First-principles data

We ran DFT (r2SCAN) on trigonal Rb$_2$PdPoO$_6$ (P$\bar{3}$m1) and found that its field gradient Vzz (Rb) is 2.56 ×10²¹ V/m², its field gradient's asymmetry (Rb) is 0.00, its quadrupole coupling size (Rb) is 8.27 MHz, its highest NQR line (Rb) is 4.14 MHz, its field gradient Vzz (Po) is -13.6 ×10²¹ V/m² and its field gradient's asymmetry (Po) is 0.00. When orthorhombic CsNaSnO$_3$ (Cmcm) is calculated with hybrid DFT (HSE06), the calculated band gap is 3.52 eV. When cubic Rb$_2$PbCdBr$_6$ (Fm$\bar{3}$m) is calculated with r²SCAN with spin–orbit coupling, the valence spin splitting is 0.00 meV, the valence spin splitting coefficient α is 0.00 eV Å, the conduction spin splitting is 0.00 meV and the conduction spin splitting coefficient α is 0.00 eV Å. When orthorhombic PaTl$_3$Po$_4$ (Cmmm) is calculated with r²SCAN+rVV10, the volume is 37.8 Å³/atom.